When NbSiC2 in P3m1 (under uniaxial strain of +1.2% in the [0001] direction) is calculated with DFT (PBEsol), the V/N is 12.1 Å^3/atom.

When rutile-type PdF2 in P42/mnm is calculated with DFT (LDA), the density of states within about 0.2 eV of the Fermi energy is 0.739 states/eV per atom.

We ran DFT (r2SCAN) on Mn6OF11 in Amm2 and found that its max. atomic spin moment m_s is 4.630 μB.

When Lu3NbO7 in Cmcm is calculated with DFT (PBE), the density ρ is 8.783 g/cm³, the nearest-neighbor distance averaged over all atoms is 2.067 Å, the unit-cell parameter a is 10.37 Å, the cell length b is 7.230 Å, the unit-cell parameter c is 7.363 Å and the mean first-shell distance ⟨R⟩ for the Lu site is 2.301 Å.